DFT results

Q: What does PBE give for K3AgCl4 (space group Pm-3m) (remark: doubtful: the cell and its end members may not have kept one structure)?
A: The energy of mixing ΔE_mix (reference states: AgCl and KCl, both in space group Fm-3m) is 47.42 meV per atom.

Task: estimate the PBE+D4 result for KAgCl2 (space group P4/mmm) (remark: doubtful: the cell and its end members may not have kept one structure).
Answer: energy of mixing ΔE_mix (reference states: AgCl and KCl, both in space group Fm-3m) 85.65 meV per atom